| Crystal | Symmetry | Theory | Atomic volume [Å3/atom] |
|---|---|---|---|
| tetragonal Ti4RuPd | No. 123 | optPBE-vdW | 15.8 |